DFT results

When interstitial H in Mo2SeS3 (space group P3m1) (in the growth that favours it most) is calculated with r²SCAN+rVV10 with HSE06 band edges, the E$_{form}$ at the VBM (q = +1) is 1.08 eV, the E$_{form}$ at the VBM (q = 0) is 2.18 eV and the E$_{form}$ at the VBM (q = -1) is 3.58 eV.